Calculated properties

According to CHGNet 0.3.0 (machine-learned potential), monoclinic In₃AlP₂As₂ (space group #8) (+3% equibiaxial strain in (100)) has an energy relative to the unstrained cell of 6.476 meV/atom and a mean in-plane stress, positive in tension of 1.411 GPa.
According to DFT-PBEsol, a two-dimensional (2D) nanosheet of Ti₂Te₃S (+3% in-plane biaxial strain) has an energy relative to the unstrained cell of 11.58 meV/atom and a mean in-plane stress, positive in tension of 1.735 N/m.
At the DFT-PBEsol level, monoclinic LiAgSe (space group #4) (under biaxial strain of +1.5% in the (001) plane, other dimensions fixed) shows an energy relative to the unstrained cell of 2.226 meV/atom and a mean in-plane stress, positive in tension of 1.410 GPa.
According to PBEsol+D3, hexagonal ZnSe (-1.2% equibiaxial strain in (101̄0)) has an energy relative to the unstrained cell of 2.141 meV/atom and a mean in-plane stress, positive in tension of -1.276 GPa.
According to MACE-MPA-0 (machine-learned potential), orthorhombic BaSrZr₂O₆ (space group #38) (-1.5% equibiaxial strain in (001)) has an energy relative to the unstrained cell of 6.193 meV/atom and a mean in-plane stress, positive in tension of -4.465 GPa.
According to DFT-r2SCAN, monoclinic Sn₃PbGe₄Si₄ (space group #8) (+0.5% uniaxial strain parallel to [010]) has an energy relative to the unstrained cell of 0.193 meV/atom and a uniaxial stress, positive in tension of 0.548 GPa.
At the DFT (LDA) level, hexagonal GeSb₄Te₇ (space group #164) (+0.5% uniaxial strain parallel to [0001]) shows an energy relative to the unstrained cell of 0.095 meV/atom and a uniaxial stress, positive in tension of 0.202 GPa.
According to r2SCAN+rVV10, rhombohedral SbNbN₂Cl₂ (space group #160) (+6.75% shear deformation between [11̄00] and [0001]) has an energy relative to the unstrained cell of 3.665 meV/atom and a shear stress of 1.048 GPa.
According to PET-MAD-S 1.6 (machine-learned potential), Cs₂AgBiBr₆ double perovskite (-0.75% uniaxial strain parallel to [111]) has an energy relative to the unstrained cell of 0.152 meV/atom and a uniaxial stress, positive in tension of -0.172 GPa.
According to PET-MAD-S 1.6 (machine-learned potential), HfTaMoC3 (space group P-3m1) (-1.5% uniaxial strain along [11-20]) has an energy relative to the unstrained cell of 2.529 meV/atom and a uniaxial stress, positive in tension of -4.823 GPa.
At the DFT-PBEsol level, cubic CaCl₂ (space group #225) (+3% equibiaxial strain in (001)) shows an energy relative to the unstrained cell of 13.49 meV/atom and a mean in-plane stress, positive in tension of 2.830 GPa.
At the DFT-PBEsol level, a two-dimensional (2D) nanosheet of SnPtSe₄ (+0.5% in-plane biaxial strain) shows an energy relative to the unstrained cell of 0.517 meV/atom and a mean in-plane stress, positive in tension of 0.430 N/m.
According to PET-MAD-S 1.6+D3(BJ) (machine-learned potential), trigonal InGa₂As₃ (space group #156) (+1.6% equibiaxial strain in (101̄0)) has an energy relative to the unstrained cell of 4.852 meV/atom and a mean in-plane stress, positive in tension of 1.939 GPa.
At the GFN1-xTB (tight binding) level, cubic AgI (space group #225) (+0.8% equibiaxial strain in (001)) shows an energy relative to the unstrained cell of 1.189 meV/atom and a mean in-plane stress, positive in tension of 0.793 GPa.
At the PET-MAD-S 1.6 (machine-learned potential) level, trigonal WMoN₂ (space group #156) (+1.2% equibiaxial strain in (0001)) shows an energy relative to the unstrained cell of 2.249 meV/atom and a mean in-plane stress, positive in tension of 2.715 GPa.
According to PBEsol+D3(BJ), orthorhombic SnO (space group #31) (-0.5% uniaxial strain parallel to [001]) (remark: doubtful: it relaxed to a cell whose proportions differ from the given one's by over 8%) has an energy relative to the unstrained cell of 0.053 meV/atom and a uniaxial stress, positive in tension of -0.265 GPa.
At the PET-MAD-S 1.6 (machine-learned potential) level, orthorhombic WRu₃O₈ (space group #47) (-0.5% equibiaxial strain in (001)) shows an energy relative to the unstrained cell of 1.017 meV/atom and a mean in-plane stress, positive in tension of -3.090 GPa.
According to DFT-PBE, tetragonal ZrO₂ (space group #137) (-1.5% equibiaxial strain in (100)) has an energy relative to the unstrained cell of 4.595 meV/atom and a mean in-plane stress, positive in tension of -4.083 GPa.
At the PET-OMAD-S (machine-learned potential) level, wurtzite ZnS (space group #186) (+2.4% strain along [112̄0], no Poisson relaxation) shows an energy relative to the unstrained cell of 4.020 meV/atom and a uniaxial stress, positive in tension of 2.756 GPa.
According to DFT-PBE, tetragonal PtPd₃CuAl₃ (space group #99) (under biaxial strain of -3.6% in the (100) plane, other dimensions fixed) (remark: doubtful) has an energy relative to the unstrained cell of 41.99 meV/atom.
According to MACE-MPA-0 (machine-learned potential), trigonal Ta₂Mo₄CN₅ (space group #156) (under biaxial strain of +2% in the (0001) plane, other dimensions fixed) has an energy relative to the unstrained cell of 19.07 meV/atom and a mean in-plane stress, positive in tension of 13.64 GPa.
According to DFT-PBE, a two-dimensional (2D) nanosheet of BiSbGa₂Te₆ (+6% in-plane biaxial strain) has an energy relative to the unstrained cell of 36.95 meV/atom and a mean in-plane stress, positive in tension of 2.846 N/m.
According to PET-MAD-S 1.6+D3(BJ) (machine-learned potential), monoclinic In₅GaP₂Sb₄ (space group #8) (-2% equibiaxial strain in (001)) has an energy relative to the unstrained cell of 7.945 meV/atom and a mean in-plane stress, positive in tension of -2.183 GPa.
At the PET-OMat-S (machine-learned potential) level, wurtzite BP (space group #186) (+1% equibiaxial strain in (0001)) shows an energy relative to the unstrained cell of 3.192 meV/atom and a mean in-plane stress, positive in tension of 4.284 GPa.
At the SevenNet-l3i5 (machine-learned potential) level, rhombohedral PbFe₂TiO₆ (space group #146) (+0.5% equibiaxial strain in (0001)) shows an energy relative to the unstrained cell of 0.534 meV/atom and a mean in-plane stress, positive in tension of 1.427 GPa.
According to DFT-PBEsol, Pb2HfTiO6 (space group P4mm) (+0.5% uniaxial strain along [001]) has an energy relative to the unstrained cell of 0.058 meV/atom and a uniaxial stress, positive in tension of 0.492 GPa.
According to GFN1-xTB (tight binding), Ga5AlP5As (space group Cm) (+1% biaxial strain in the (001) plane) has an energy relative to the unstrained cell of 1.508 meV/atom and a mean in-plane stress, positive in tension of 1.030 GPa.
At the DFT-PBE level, CdHg4Te5 (space group I-4m2) (-1.5% biaxial strain in the (100) plane) shows an energy relative to the unstrained cell of 3.152 meV/atom and a mean in-plane stress, positive in tension of -0.898 GPa.
According to DFT-PBEsol, orthorhombic NbWMo₃ (space group #42) (+2% equibiaxial strain in (001)) (remark: doubtful) has an energy relative to the unstrained cell of 15.53 meV/atom.
According to PET-OMAD-S+D3(BJ) (machine-learned potential), 2H-CuInO₂ (space group #194) (+1.2% equibiaxial strain in (0001)) has an energy relative to the unstrained cell of 2.369 meV/atom and a mean in-plane stress, positive in tension of 2.317 GPa.
At the DFT-PBEsol level, zinc-blende InP (space group F-43m) (+1.5% biaxial strain in the (001) plane) shows an energy relative to the unstrained cell of 2.774 meV/atom and a mean in-plane stress, positive in tension of 1.287 GPa.
According to rigid-ion Morse (force field), ZrGe2SiO8 (space group Cmmm) (-1.6% biaxial strain in the (001) plane) has an energy relative to the unstrained cell of 8.738 meV/atom and a mean in-plane stress, positive in tension of -9.039 GPa.